First-principles data

Within DFT (r2SCAN), Ge3C2Si (P63/mmc) is found to have a volume of 12.8 Å3/atom.

Within DFT (PBEsol), Cs4HfTiCl12 (R-3m) (remark: doubtful) is found to have a harmonic mean of the directional hole effective masses of 2.022 m0.

Within MACE-MPA-0 (machine-learned potential), ZrGeO4 (Cmmm) is found to have a shear modulus (VRH average) of 96.33 GPa, an E_Hill of 248.4 GPa, a VRH Poisson's ratio of 0.289, a longitudinal sound speed in the polycrystalline material of 7.707 km s⁻¹, a transverse sound velocity vt of the polycrystalline aggregate of 4.197 km s⁻¹ and an elastic-constant Debye temperature TD of 617.0 K.

Hf3Ti5Si8 (Pm) was studied in WC, where its calculated electronic band gap equals 0.00 eV.

BaFeSTe (Pmm2) was studied in DFT (PBE) (remark: doubtful), where its volume equals 28.4 Å3/atom.

CeAsS (P4/nmm) was studied in MACE-MPA-0 (machine-learned potential), where its heat of formation equals -1.56 eV atom⁻¹.

Within DFT (PBE), cubic Ba2BiTaO6 (Fm-3m) (uniaxially strained by +0.75% along [001]) (remark: without LO-TO splitting) is found to have a top zone-centre optical mode of 773 1/cm.

PdHg2Zn (Pmm2) (under biaxial strain of +3% in the (001) plane) was studied in DFT (PBEsol) (remark: doubtful), where its energy difference ΔE with respect to the unstrained lattice equals 5.516 meV/atom.